[r2SCAN+rVV10] Hg8In(2 0 -3) (space group C2/m): workfunction = 4.27 eV
[DFT (r2SCAN)] MnP-type PdSi (space group Pnma), (011) surface: workfunction = 4.80 eV
[DFT (r2SCAN)] HfZr2C2(1 0 -1) (space group C2/m): workfunction = 3.39 eV
[DFT (r2SCAN)] Zr3AlO(0 1 0) (space group Cmcm): workfunction = 3.43 eV
[DFT (LDA)] Heusler Pd2HfIn(1 1 1): workfunction = 4.86 eV
[DFT (r2SCAN)] Zr2Te3(0 0 1) (space group C2/m): workfunction = 3.65 eV
[r2SCAN+rVV10] LiNb2B6(0001) (space group P6/mmm): workfunction = 3.15 eV
[DFT (r2SCAN)] HfTa3C2(20-21) (space group P-3m1): workfunction = 4.38 eV